DFT results

formula, space group, method, result
La2RuAu, "P4/mmm, tetragonal", r²SCAN, NN La–Ru separation 3.08 angstrom; NN La–Au separation 3.28 angstrom
WCo, P63/mmc, r²SCAN, Co–Co nearest-neighbor distance 2.29 angstrom; NN W–Co separation 2.42 angstrom; W–W nearest-neighbor distance 2.71 angstrom
Sc2PdSn2, "C2/m, monoclinic", r²SCAN, NN Pd–Sn separation 2.61 angstrom; NN Sc–Sn separation 2.97 angstrom
NiRhCu6, "P4/mmm, tetragonal", r²SCAN, Cu–Cu nearest-neighbor distance 2.50 angstrom; NN Ni–Cu separation 2.50 angstrom; NN Rh–Cu separation 2.55 angstrom
Yb5Si3C, "P63/mcm, hexagonal", r²SCAN, NN Yb–C separation 2.44 angstrom; NN Yb–Si separation 2.98 angstrom
RaGd2CoO5, "Immm, orthorhombic", r2SCAN+U, NN Co–O separation 1.90 angstrom; NN Gd–O separation 2.29 angstrom; NN Ra–O separation 2.95 angstrom
MnFeAl2, "I4/mmm, tetragonal", r²SCAN, NN Fe–Al separation 2.65 angstrom; NN Mn–Al separation 2.65 angstrom
BaNi12B6, "R-3m, rhombohedral", r²SCAN, NN Ni–B separation 2.02 angstrom; NN Ba–Ni separation 3.17 angstrom